Computed values

| compound | space group | system | functional | result |
|---|---|---|---|---|
| ordered GaAs0.875Sb0.125 | P3m1 | Al dopant on a Ga site (AlGa) (site 8 of 8), 12.5% Al | HSE06 | calculated largest Eg near the Fermi energy 0.615 eV; calculated E_gap (HOMO-LUMO) 0.615 eV |
| MgLaZnIn | F-43m | (110) surface, 10.2 Å film | r2SCAN | E_vac − EF 3.7 eV |
| Co4CuAl5 | P4/mmm | Sn dopant on an Al site (SnAl) (site 1 of 3), 20% Sn | WC | D(E) averaged from about 0.4 eV below to about 0.4 eV above EF 0.528 states/eV per atom |
| La6YSe8 | I4/mmm | neutral Se vacancy (VSe) (6-fold site), 30-atom cell | PBEsol | D(E) averaged from about 0.4 eV below to about 0.4 eV above EF 0.508 states/eV per atom |